Crystal	Case	Functional	Remark	Electronic energy of the post-reaction complex with respect to the separated reactants [kJ mol⁻¹]
the aqueous cleavage of the Ge-H bond of Ge(GeH3)(OH)2-H (a cluster model of germanium) by F⁻	3 further explicit waters, etchant at 1 mol/L, associative path	ωB97M-V/SMD//B3LYP-D4	this method missed its lab check	-40.7